Calculated properties

Ga6 Mn1 Zn6 (space group C2/m) by DFT-r2SCAN → average nearest-neighbor distance around Ga (CN = 11) 2.793 angstrom, average nearest-neighbor distance around Zn (CN = 11) 2.772 angstrom